Computed values

1. gallium nitride, Cu dopant on a Ga site (Cu_Ga), charge q = 0, 2S = 2: HSE06 (remark: its small supercell probably lowers the symmetry; rough, as its electronic state depends on the k-points) d(Cu–N) for the 4th nearest N atom 2.00 Å, bond-stretching force constant k between Cu and its 4th closest N atom 2.2 eV/Å²